Computed values

According to r2SCAN+U+rVV10, Cl8CrNa5 (Cmmm) has a net magnetization of 0.21 μ_B/atom.
According to r2SCAN meta-GGA, AlGaMg2 (P4/mmm) has a spectral width of the indefinite-permittivity range of 0.00 eV and an avg. Im ε_inter for λ from 800 to 2500 nm of 28.
According to r2SCAN meta-GGA, CrGaV (I4mm) has a linear pressure coefficient of E_g of 13.8 meV/GPa, a calculated derivative of the band gap with respect to ln V of -1.68 eV, a calculated logarithmic volume derivative of the minimum direct bandgap of 2.39 eV, a slope of ln(magnetic moment) vs. ln(volume) of 1.89 and an inverse volume compressibility of 121 GPa.
According to r2SCAN meta-GGA, Ga4Sc (Imma) has a shortest Ga–Ga bond length of 2.56 Å and a Sc–Ga nearest-neighbor distance of 2.86 Å.
At the r2SCAN+U+rVV10 shifted to the HSE06 gap level, Br3CoRb (P63/mmc) shows a photon energy at which the direct absorption coefficient reaches 1 μm⁻¹ of 3.79 eV, a calculated excess of the optical onset over the energy gap of 0.08 eV, a photon energy at which the direct absorption coefficient reaches 10 μm⁻¹ of 4.30 eV, an absorption coefficient at 589 nm from direct transitions of 0.00 per μm and an ideal solar cell efficiency η (thickness L = 0.5 μm, direct absorption) of 0.3 %.
According to r2SCAN meta-GGA, Zn2In3Ga4 (P-1) has a Fermi-level density of states of 0.33 per eV per atom.
According to r2SCAN meta-GGA, Al2O14P4Sr (P-1) has a stiffness coefficient c24 of 20.3 GPa, a stiffness coefficient c25 of -22.2 GPa, a stiffness coefficient c26 of 3.5 GPa, a stiffness coefficient c34 of -15.4 GPa, a stiffness coefficient c35 of -1.1 GPa and a stiffness coefficient c36 of 16.9 GPa.
According to r2SCAN+rVV10, C4H8ClN5 (P-1) has a Cl 3p electron count per atom (filled states) of 5.7 and a Cl 3p-band center vs. VBM (occupied states) of -0.33 eV.
According to r2SCAN+rVV10, RbKCl2 (R-3m) has an ab-plane hole mass of 3.6 m₀ and a m*_h,∥c of 3.8 m₀.
At the r2SCAN meta-GGA level, titanium silicocarbide MAX phase shows a stiffness coefficient c11 of 383 GPa, a stiffness coefficient c12 of 91.0 GPa, a stiffness coefficient c13 of 105 GPa, a stiffness coefficient c33 of 373 GPa and a stiffness coefficient c44 of 158 GPa.
According to r2SCAN+rVV10, C22H24N2O8 (P-1) has a stiffness coefficient c44 of 4.1 GPa, a stiffness coefficient c55 of 22.4 GPa, a stiffness coefficient c66 of 10.1 GPa, a stiffness coefficient c14 of 1.1 GPa, a stiffness coefficient c15 of -10.3 GPa and a stiffness coefficient c16 of 6.2 GPa.
At the r2SCAN meta-GGA level, AuPd4Pt (P4/mmm) shows a rigidity modulus of 53.9 GPa, an elastic modulus of 148 GPa, a Poisson's ratio of 0.37, a density of 14.7 g/cm³, an inverse volume compressibility of 190 GPa and an elastic anisotropy (universal index) of 0.91.
According to r2SCAN meta-GGA, B3C6I5La9 (Pmmn) has a Bader partial charge averaged over La sites of 1.55 e, a Bader partial charge averaged over B sites of 1.26 e, a Bader partial charge averaged over C sites of -2.30 e and a Bader partial charge averaged over I sites of -0.79 e.
According to r2SCAN meta-GGA, lacunar spinel AlMo4S8 (F-43m) has an energy above the convex hull of 0.0 meV per atom, a cohesive energy E_c of 4.83 eV/atom and a density of 4.73 g/cm³.
According to r2SCAN shifted to the HSE06 gap, Ba4O12PoRu3 (C2/m) has a calculated excess of the optical onset over the energy gap of 0.09 eV, a photon energy at which the direct absorption coefficient reaches 10 μm⁻¹ of 1.57 eV, an absorption coefficient at 589 nm from direct transitions of 9.2 per μm and an ideal solar cell efficiency η (thickness L = 0.5 μm, direct absorption) of 28.6 %.
According to r2SCAN meta-GGA, Sr2CaTi3O9 (P1) has an avg. Bader vol. (Sr) of 15.2 Å3, an avg. Bader vol. (Ca) of 11.8 Å3, an avg. Bader vol. (Ti) of 6.7 Å3 and an avg. Bader vol. (O) of 12.6 Å3.
According to r2SCAN+U, HLi3MnO8P2 (P21) has a net magnetization of 0.00 μ_B/atom.
At the r2SCAN meta-GGA level, Zr3TaNi2 (Fmm2) shows a rigidity modulus of 30.9 GPa, an elastic modulus of 86.5 GPa, a Poisson's ratio of 0.40, a density of 9.08 g/cm³, an inverse volume compressibility of 146 GPa and an elastic anisotropy (universal index) of 1.4.
According to HSE06 hybrid DFT, EuCmO4 (R-3m) has a calculated spin-resolved band gap (one channel) of 5.98 eV.
According to r2SCAN+rVV10, CsCuLa2S3Te (Cmcm) has a Cu–S nearest-neighbor distance of 2.34 Å, a La–S nearest-neighbor distance of 2.77 Å, a La–Te nearest-neighbor distance of 3.24 Å and a Cs–S nearest-neighbor distance of 3.61 Å.
At the r2SCAN+rVV10 level, C12H12B2N4 (P21/c) shows a hole effective mass at 4° from the a* axis of 6.5 m₀ and a hole mass 4° off the c-axis of 30 m₀.
At the r2SCAN shifted to the HSE06 gap level, O8P2RuSr (C2/m) shows a refractive index n_c at 589 nm of 1.92, a refractive index for 589 nm light polarised parallel to the b-axis of 2.00 and a RI (589 nm, ⊥ bc plane) of 2.03.
At the r2SCAN+rVV10 level, C10H10BrF6N2P (P21/c) shows a calculated min. direct gap of 3.95 eV.
According to r2SCAN meta-GGA, Ni9VZn2 (P4/mmm) has a net magnetization of 0.20 μ_B/atom.
According to r2SCAN meta-GGA, NaYO2 (sodium yttrium oxide) (R-3m) has an ab-plane hole mass of 3.0 m₀ and a m*_h,∥c of 3.6 m₀.
According to r2SCAN+rVV10, AlSi2Te6 (C2/c) has an avg. Bader vol. (Al) of 8.5 Å3, an avg. Bader vol. (Si) of 15.4 Å3 and an avg. Bader vol. (Te) of 42.7 Å3.
According to r2SCAN meta-GGA, NaMg2NpO6 (R3) has a principal component of the electric field gradient at the sodium site of 0.67 ×10²¹ V/m², a sodium electric field gradient (EFG) asymmetry parameter of 0.00, an absolute value of eQV_zz/h at the sodium nucleus of 1.70 MHz, a highest Na NQR frequency of 0.848 MHz, a principal component of the electric field gradient at the neptunium site of 14.2 ×10²¹ V/m² and a neptunium electric field gradient (EFG) asymmetry parameter of 0.00.
According to r2SCAN+rVV10, AgBi6S9 (C2/m) has a Fermi-level density of states of 0.13 per eV per atom.
At the HSE06 hybrid DFT level, Cl2CoO (Immm) shows a calculated E_gap of 0.00 eV.
According to r2SCAN meta-GGA, Au3GeLa (Cm) has a Fermi-level density of states of 0.42 per eV per atom.
At the r2SCAN+U level, Bi2CeO4Te (P4/mmm) shows an avg. Bader vol. (Ce) of 15.3 Å3, an avg. Bader vol. (Bi) of 19.6 Å3, an avg. Bader vol. (O) of 12.9 Å3 and an avg. Bader vol. (Te) of 36.5 Å3.
According to r2SCAN+rVV10, Br6KNa2Rb3 (C2/m) has a Rb 4p electron count per atom (filled states) of 6.0, a Rb 4p-band center vs. VBM (occupied states) of -8.89 eV, a K 3p electron count per atom (filled states) of 6.0, a K 3p-band center vs. VBM (occupied states) of -11.35 eV, a Br 4p electron count per atom (filled states) of 5.8 and a Br 4p-band center vs. VBM (occupied states) of -0.57 eV.